Computed values

With r2SCAN+rVV10, we obtain for bulk diffusion of Cu in Ru (remark: the same calculation in r2SCAN missed its lab check) an activation energy for migration of the Cu–vacancy pair on Ru sites of 2.16 eV.
With DFT (r2SCAN), we obtain for Cu diffusion along the coincidence interface of Ru(0001) with N-terminated WC-type TaN(0001) (surface cell ratio 16:13, misorientation 13.9°, ε1 = 2.2% and ε2 = 2.2% in TaN) (remark: this method missed its lab check; an idealized interface; not relaxed in its magnetic state) an Em(Cu_Ru–V_Ru) along [2-1-10] of 2.03 eV and an Em(Cu_Ru–V_Ru) along [01-10] of 2.03 eV.